{"formula": "Mg3Fe3(AsO4)4", "sg": "P21/c", "case": "(100) surface", "xc": "r²SCAN+U", "adsorption energy of H on an anion [eV]": -0.65}
{"formula": "orthorhombic magnesium vanadium oxide MgV3O7", "sg": "No. 62", "case": "(100)-oriented surface", "xc": "r²SCAN+U", "adsorption energy of H on an anion [eV]": 0.02}
{"formula": "V3MoO6", "sg": "R3", "case": "(01-12) surface", "xc": "r²SCAN+U", "adsorption energy of H on an anion [eV]": -0.01}
{"formula": "orthorhombic scandium tungsten oxide ScWO4", "sg": "No. 65", "case": "(010)-oriented surface", "xc": "r²SCAN+U", "adsorption energy of H on an anion [eV]": -0.19}